Simulation summary

[r²SCAN+rVV10] polar orthorhombic (Pca21) HfO2 with Ca on 3.12% of the cation sites and compensating vacancies on 1.56% of the O sites, (001) film at -2% biaxial strain, one quasi-random Hf31CaO63 cell: mean Born effective charge of Ca = 2.57 e, mean Born effective charge of Hf = 5.18 e, mean Born effective charge of O = -2.59 e
[RPBE//rev-vdW-DF2] the reaction Ir(acac)(CO)2* → Ir(acac)(CO)* + CO* on Ir(111) precovered with 6.2 CH3 per nm², 1.61 nm² cell, acac: acetylacetonate: energy of the transition state relative to the gas-phase reactant = 1.50 eV, energy of the transition state less that on the clean surface, both relative to the gas = 1.68 eV